Ba$_{2}$IrNiZn$_{6}$ (R-3m, No. 166), (11-20) facet, 9.9 Å thick film
functional: DFT-HSE06
density of electronic states g(E) within roughly 0.2 eV on either side of the Fermi level: 0.360 states/eV per atom

PtCo2Rh3Al6 (Cmmm)
functional: DFT-PBEsol
net spin moment: 0.08 μB per atom

Y2MnPt3Al4 (P-4m2), neutral Mn-on-Pt antisite (4-fold site), 30-atom cell
functional: DFT-r2SCAN
mean radial displacement of the defect's first coordination shell (positive outward): 0.062 Å
maximum host-atom displacement Δr$_{max}$: 0.074 Å

PdPtGe (P3m1), (11-20) surface, 6.1 Å film
functional: SevenNet-l3i5 (machine-learned potential)
surface energy per unit area: 1.01 J m-2

Fe2CrMn (Immm)
functional: PET-OMat-S (machine-learned potential)
cell volume per atom: 11.3 Å3/atom

fluorite-type PtIn$_{2}$, $\mathrm{Ru_{Pt}}$ center, on 1 of 8 sublattice sites
functional: DFT-r2SCAN
density of electronic states g(E) within roughly 0.4 eV on either side of the Fermi level: 0.405 states/eV per atom

Sr$_{2}$Au$_{3}$Ga (Pmm2, No. 25), neutral $\mathrm{V_{Au}}$ center (next to 3 Au), supercell of 24 atoms
functional: mBEEF
density of electronic states g(E) within roughly 0.4 eV on either side of the Fermi level: 0.501 states/eV per atom

Co3Zn (P4/mmm), (110) surface, 5.3 Å film
functional: DFT (LDA)
density of electronic states g(E) within roughly 0.2 eV on either side of the Fermi level: 1.525 states/eV per atom
maximum local spin moment: 1.865 μ_B

NaGaTe₂ (#122)
functional: r2SCANh
computed largest eigenvalue gap in the neighborhood of the Fermi level: 2.469 eV
computed electronic gap between occupied and empty levels: 2.469 eV

melilite-type Be$_{2}$Nd$_{2}$SiO$_{7}$, (100) facet, 3.7 Å thick film
functional: DFT-HSE06
maximum local spin moment: 2.833 μ_B

ScRh3Si7 (R-3c)
functional: r2SCAN+SOC
density of electronic states g(E) within roughly 0.4 eV on either side of the Fermi level: 0.192 states/eV per atom

cubic HfV$_{2}$O$_{7}$ (Pa-3, No. 205)
functional: DD-r2SCANH
computed largest eigenvalue gap in the neighborhood of the Fermi level: 5.434 eV
computed electronic gap between occupied and empty levels: 5.434 eV

Pt$_{2}$AuCu (R-3m, No. 166)
functional: DFT-PBEsol
lowest optical-branch frequency at the BZ center (negative for an imaginary mode): 48.20 cm⁻¹

Ni3In (Pm-3m), Mn substituting for In, 1 in 8
functional: DFT-PBEsol
remark: doubtful: the average over energy may be far from the value at the Fermi level itself, and can even change the other way
near-E$_{F}$ spin polarization: -15.86 %

Sr$_{4}$BiTe$_{3}$ (Pm-3m, No. 221), $\mathrm{S_{Te}}$ center, on 1 of 12 sublattice sites
functional: DFT-r2SCAN
lattice parameter a: 6.700 Å
mean distance between the dopant and its 6 nearest neighbours: 3.178 Å
relative change in volume per atom: -1.590 %

6H-perovskite Ba$_{3}$LaRu$_{2}$O$_{9}$, neutral $\mathrm{O_{i}}$ center, supercell of 30 atoms
functional: PBEsol0
computed largest eigenvalue gap in the neighborhood of the Fermi level: 1.727 eV
computed electronic gap between occupied and empty levels: 1.727 eV
total spin moment per cell: 8 μ_B
maximum local spin moment: 1.581 μ_B